potassium thallium scandium chloride (K2TlScCl6) (space group No. 123) by r2SCAN => density of states within about 0.2 eV of the Fermi energy 0.152 states/eV per atom
ScAlCl6, sheet by r2SCAN (remark: doubtful) => electron effective mass m* 2.19 m_0
intermetallic CuAuInSn2 (space group No. 156) by HSE06 => bulk elastic modulus 57 GPa
In2Ga2PSb3 (space group No. 156) by r2SCAN => atomic volume 29.8 A^3/atom